First-principles data

| Crystal | System | Functional | Remark | Conduction-band minimum (CBM) located 0.53 of the way from Γ to K, measured from the upper-surface vacuum level [eV] | Layer-projected weight of the conduction band minimum (CBM) on layer 1 from the bottom [%] | Layer-projected weight of the conduction band minimum (CBM) on layer 2 from the bottom [%] | Layer-projected weight of the conduction band minimum (CBM) on layer 3 from the bottom [%] | Layer-projected weight of the conduction band minimum (CBM) on layer 4 from the bottom [%] | Layer-projected weight of the conduction band minimum (CBM) on layer 5 from the bottom [%] |
|---|---|---|---|---|---|---|---|---|---|
| a 5-layer stack of WS2 in AbA CaC AcA CaC AcA stacking | sites lettered from the bottom, anions in capitals | HSE06 on r²SCAN+rVV10 geometries | not checked against measurements | -3.844 | 5 | 21 | 35 | 29 | 10 |